DFT results

r2SCAN+rVV10//rev-vdW-DF2 predicts that the reaction CH3CHCH* → CH3CCH* + H* on Mo(110) (remark: not checked against measurements) has a reaction energy E<sub>rxn</sub>, non-interacting separate adsorbates of -1.30 eV.
RPBE//rev-vdW-DF2 gives CHCHCCH<sub>2</sub>O(ads) → CCHCCH<sub>2</sub>O(ads) + H(ads) on the Ru(10-11) surface (remark: not checked against measurements) a reaction energy E<sub>rxn</sub>, non-interacting separate adsorbates of -0.06 eV.
HSE06-D3(BJ)//r2SCAN+rVV10 predicts that the etch step (*O)2Si(CH3)2 + HF(g) + NH3(g) → (*O)2SiF(CH3) + CH4(g) + NH3(g) (HF replacing CH3, with NH3 as the proton's relay) on amorphous SiO<sub>2</sub> surface bearing 4.1 Si-CH<sub>3</sub> groups per square nanometer (Si site with initial bond lengths Si-O 1.64, 1.65 Å and Si-C 1.84, 1.85 Å, breaking the 1.84 Å bond, 1.45 nm² cell) (remark: not checked against measurements; may include the release of crowding strain; one patch of a glass that a learned potential made; one site of one small amorphous model) has an E(separated products) − E(separated reactants) of -1.84 eV and a ΔE (separated reactants → adsorbed products) of -2.26 eV.